DFT results

1. trigonal Sn2In2Te5 (P-3m1, trigonal), P-3m1 ordering, 29% unlike pairs: r2SCAN+rVV10 average volume per atom 32 A^3/atom
2. tetragonal TaCo4 (I4/m, tetragonal): PBEsol (remark: doubtful: it relaxed to a cell whose proportions differ from the given one's by over 8%) ΔH_f -0.1 eV/atom
3. rhombohedral RbYIn2Br6 (R3, rhombohedral): HLE17 (remark: doubtful) electron band mass 3.28 m_0
4. orthorhombic Ta3Pd (Cmcm, orthorhombic): HSE06 ΔH_f -0.1 eV/atom
5. orthorhombic BaNiO2 (Cmcm, orthorhombic), (100) in-plane biaxial strain of +0.8%: r²SCAN E(ε) − E(0) 0.938 meV atom⁻¹, average in-plane stress (tensile positive) 1.498 GPa
6. orthorhombic Mg3CdF8 (Cmmm, orthorhombic), under biaxial strain of +3% in the (100) plane, other dimensions fixed: PBEsol (remark: doubtful) hole effective mass m_h* harmonically averaged over directions 1.885 m_0
7. rhombohedral Ga2Al5Bi7 (R3m, rhombohedral), same cell size and shape as Ga2Al5Sb7: HSE06 calculated lowest direct band-gap energy E_dir 0.229 eV
8. trigonal TlGaSSe (P3m1, trigonal), uniaxial strain ∥ [1-100]: +2.25%: HSE06+D3 a-axis lattice constant 3.891 Å, cell length c 8.187 Å, ρ_calc 6.046 g/cm^3, mean NN distance 2.518 Å, min. Se–1NN distance 2.654 Å, first-shell Se bond distance (max.) 2.661 Å